Simulation summary

compound, space group, system, theory, remark, electronic density of states near the Fermi level (within about 0.4 eV) [states/eV per atom]
SnSi7, P21/m, "In substituting for Sn, 1 in 8", rVV10, -, 0.143
cubic RhCu7, Fm-3m, "neutral Cu monovacancy (next to 12 Cu), 32 atoms/cell", r²SCAN, "doubtful: the k-mesh, or the interpolation on it, may be too coarse", 0.480